At the DFT-r2SCAN level, B on Be's site next to F on O's site in wurtzite BeO in P63mc (charge 0, C1 symmetry, atom: the defect's B, with 3 O and 2 Be as neighbours) shows a maximum eigenvalue of the atom's 3×3 on-site Hessian block (all other atoms frozen) of 34.9 eV/Å², an on-site IFC (intermediate axis, other atoms fixed) of 22.3 eV/Å² and a self-force constant along the softest principal axis with the rest of the lattice frozen of 18.0 eV/Å².